Te3MoO12 (R-3)
functional: PET-OMAD-S (machine-learned potential)
bulk modulus: 103 GPa

CsPbIF2 (P4/mmm)
functional: PBE
bulk modulus: 25 GPa

Ti4Pt3PdSi8 (Pm)
functional: PET-OMat-S (machine-learned potential)
bulk modulus: 130 GPa

w-BN
functional: PBE
bulk modulus: 373 GPa
measured: bulk modulus 375 GPa (wurtzite)

TaNb2C3 (Cmmm)
functional: MACE-MPA-0 (machine-learned potential)
bulk modulus: 352 GPa

ordered Mg0.5Zn0.5Se (P3m1)
functional: LDA
bulk modulus: 59 GPa

ScInGaN3 (C2/m)
functional: PBE
bulk modulus: 183 GPa

PtAlPb (Imma)
functional: PET-OMat-S (machine-learned potential)
bulk modulus: 90 GPa

ordered In0.8Ga0.2As (R3m)
functional: PET-MAD-S 1.6 (machine-learned potential)
bulk modulus: 56 GPa

MgSnN2 (R3m)
functional: PET-MAD-S 1.6 (machine-learned potential)
bulk modulus: 125 GPa

Fe2Co3Ni2 (I4mm)
functional: PET-OMat-S (machine-learned potential)
bulk modulus: 170 GPa

ordered Sn0.5Ge0.25Si0.25 (R3m)
functional: PBEsol
bulk modulus: 57 GPa

Sn2SbCl (P-6m2)
functional: PBEsol
bulk modulus: 40 GPa

NiCu2 (Fm-3m)
functional: optB86b-vdW
bulk modulus: 125 GPa

HfW2MoN4 (P3m1)
functional: PET-MAD-S 1.6 (machine-learned potential)
bulk modulus: 314 GPa

wurtzite GaAs
functional: PET-OMat-S (machine-learned potential)
bulk modulus: 58 GPa
measured: GaAs (cubic, F-43m): bulk modulus 75 GPa